Task: estimate the r2SCAN result for the point defect Cr_Ru in Ir3Ru (P63/mmc) (1 of 6 replaced) (remark: doubtful: a missing or small moment may come from starting with too little spin, or none).
Answer: ΔE_sub -0.6 eV

Q: What does r2SCAN give for the point defect In_Pb (site 3 of 3) in CdPb5S6 (C2/m) (1 of 15 replaced) (remark: doubtful)?
A: The ΔE_sub is 0.5 eV.

Q: What does MACE-MPA-0 (machine-learned potential) give for Co substituting for Ni in RuPt2NiAl4 (I4/mmm) (1 in 4)?
A: The ΔE_sub is 0.2 eV.

Q: What does PBEsol give for the point defect Ga_Cu in stannite ZnCu2SiTe4 (I-42m) (1 of 8 replaced) (remark: doubtful)?
A: The ΔE_sub is 1.2 eV.

Q: What does OFR2 give for the point defect Zn_Ni in InCuNi4 (F-43m) (1 of 16 replaced) (remark: not the ground state; doubtful: it includes the strain energy of another functional's geometry)?
A: The ΔE_sub is -0.2 eV.

Task: estimate the PBEsol result for the point defect Ag_Zn in Zn4Cu3Ru (P4/mmm) (1 of 16 replaced).
Answer: ΔE_sub 0.6 eV

Q: What does r2SCAN give for the point defect Al_Zn (site 2 of 2) in Zn3Hg3Cd2Te8 (P-4) (1 of 6 replaced) (remark: doubtful)?
A: The ΔE_sub is 0.5 eV.

Q: What does PET-MAD-S 1.6 (machine-learned potential) give for the point defect Sc_Sr (14-fold site) in Ga5InSr3Ba2 (P-6m2) (1 of 12 replaced)?
A: The ΔE_sub is 0.6 eV.

Task: estimate the r2SCAN result for the point defect Lu_In in NaCl-type InSe (1 of 16 replaced) (remark: doubtful).
Answer: ΔE_sub -3.0 eV

Task: estimate the MACE-MPA-0 (machine-learned potential) result for the point defect Ir_Sn in 1T-SnSe2 (P-3m1) (1 of 9 replaced) (remark: doubtful: it includes the strain energy of another functional's geometry).
Answer: ΔE_sub 0.2 eV

Task: estimate the PBEsol result for the point defect Pt_Sn in velikite (SnHgCu2S4) (1 of 5 replaced).
Answer: ΔE_sub 1.5 eV

Q: What does PBEsol give for the point defect Ti_Ca in Ga2Co3Ca (P6/mmm) (1 of 6 replaced)?
A: The ΔE_sub is 0.2 eV.